Calculated properties

Mo$_{2}$ReSSe$_{5}$ [No. 8] was studied in r²SCAN+rVV10, where its DOS near E$_{F}$ (about ±0.2 eV) equals 0.506 states/eV per atom.
Li2MgTiSe4 [P2/m] (on the lattice of Li2MgZrSe4) was studied in r2SCAN, where its calculated E$_{gap}$ equals 0.39 eV.
Ni2PtAg3Bi6 [R-3] (+1% biaxial strain in the (0001) plane) was studied in WC, where its DOS near E$_{F}$ (about ±0.4 eV) equals 0.421 states/eV per atom.
Within PBEsol, KRbLaYTe$_{4}$ [No. 10] ((001) biaxial strain, ε = +1.6%) (remark: without LO-TO splitting) is found to have a highest phonon wavenumber at q = 0 (without LO–TO splitting) of 158 1/cm.